{"compound": "Fm3̄m LaS(100)/F4̄3m SiC(110) stack", "method": "r²SCAN+rVV10 with HSE06 band edges", "remark": "this method failed a lab check: a barrier's change between two metals on one substrate", "Schottky barrier to the conduction band [eV]": 0.67, "Schottky barrier to the valence band [eV]": 1.56}
{"compound": "interface between Pd(111) and rock salt-structured MgO(110)", "method": "r²SCAN+rVV10 with HSE06 band edges", "Schottky barrier to the conduction band [eV]": 3.53}
{"compound": "P6₃/mmc Ti₂AlC(0001)/P4̄m2 InGaP₂(112) [zincblende (110)] stack", "method": "r²SCAN+rVV10 with HSE06 band edges", "remark": "this method failed a lab check: a barrier's change between two metals on one substrate", "Schottky barrier to the conduction band [eV]": 0.65, "Schottky barrier to the valence band [eV]": 1.13}
{"compound": "a-Al₀.₆Mg₀.₄O₁.₃/GaN interface", "method": "r²SCAN with hybrid band edges", "remark": "a learned potential made the glass; this method failed a lab check: barrier for electrons", "conduction band discontinuity (Al₀.₆Mg₀.₄O₁.₃ relative to GaN) [eV]": 1.781}
{"compound": "WB2 on AlN(0001)", "method": "r²SCAN with HSE06 band edges", "remark": "this method failed its lab check", "Schottky barrier to the conduction band [eV]": 2.81, "Schottky barrier to the valence band [eV]": 2.79}
{"compound": "Hf on AlAs(001)", "method": "r²SCAN with HSE06 band edges", "remark": "this method failed a lab check: a barrier's change between two contacts on one III–V crystal; this method failed a lab check: a barrier's change between two nitrides or other such compounds on Si or Ge", "Schottky barrier to the conduction band [eV]": 0.66, "Schottky barrier to the valence band [eV]": 1.33}
{"compound": "InAs(110)–Er₃Si₅ interface", "method": "r²SCAN with HSE06 band edges", "remark": "this method failed a lab check: a barrier's change between two contacts on one III–V crystal; this method failed a lab check: a barrier's change between two nitrides or other such compounds on Si or Ge; 4f levels left out", "Schottky barrier to the conduction band [eV]": -0.56, "Schottky barrier to the valence band [eV]": 0.81}
{"compound": "ZnO(0001̄)–Zr₂Rh interface", "method": "r²SCAN with HSE06 band edges", "remark": "this method failed its lab check", "Schottky barrier to the conduction band [eV]": -0.41, "Schottky barrier to the valence band [eV]": 2.91}
{"compound": "Pt on Si(001)", "expt.": "Pt on Si: Schottky barrier for electrons 0.9 eV (300 K), Schottky barrier for holes 0.25 eV (p-type; thin platinum silicide layer forms at interface)", "method": "r²SCAN with HSE06 band edges", "Schottky barrier to the conduction band [eV]": 0.66, "Schottky barrier to the valence band [eV]": 0.46}
{"compound": "amorphous Hf0.7Ga0.3O1.85 on SiGe3", "method": "r²SCAN with hybrid band edges", "remark": "a learned potential made the glass; this method failed its lab check", "conduction band discontinuity (Hf₀.₇Ga₀.₃O₁.₈₅ relative to SiGe₃) [eV]": 1.971, "valence band discontinuity (barrier for holes) [eV]": 3.18}
{"compound": "Nb3Ir on diamond(110)", "method": "r²SCAN with HSE06 band edges", "remark": "this method failed its lab check", "Schottky barrier to the conduction band [eV]": 4.32, "Schottky barrier to the valence band [eV]": 0.98}
{"compound": "Pnma Nb₂C(100)/P6₃mc ZnO(101̄0) stack", "method": "r²SCAN+rVV10 with HSE06 band edges", "remark": "this method failed a lab check: a barrier's change between two metals on one substrate", "Schottky barrier to the conduction band [eV]": -0.07, "Schottky barrier to the valence band [eV]": 2.59}
{"compound": "Pm3̄m HoHg(110)/C2/m SrBi₂O₄(100) stack", "method": "r²SCAN+rVV10 with HSE06 band edges", "remark": "this method failed a lab check: a barrier's change between two metals on one substrate; 4f levels left out", "Schottky barrier to the conduction band [eV]": -0.01, "Schottky barrier to the valence band [eV]": 3.54}
{"compound": "Pm-3m BaNbO3(111) on P63/mmc InGaO3(0001)", "method": "r²SCAN+rVV10 with HSE06 band edges", "remark": "this method failed a lab check: a barrier's change between two metals on one substrate", "Schottky barrier to the conduction band [eV]": -0.20, "Schottky barrier to the valence band [eV]": 3.50}
{"compound": "Ta5Si3 on Si(111), with segregated In", "method": "r²SCAN with HSE06 band edges", "remark": "this method failed its lab check", "Schottky barrier to the conduction band [eV]": 0.55, "Schottky barrier to the valence band [eV]": 0.57}
{"compound": "Cmcm FeAl6(111) on Ibam Ba2ZnSb2(010)", "method": "r²SCAN+rVV10 with HSE06 band edges", "remark": "this method failed a lab check: a barrier's change between two metals on one substrate", "Schottky barrier to the conduction band [eV]": 0.09, "Schottky barrier to the valence band [eV]": 0.52}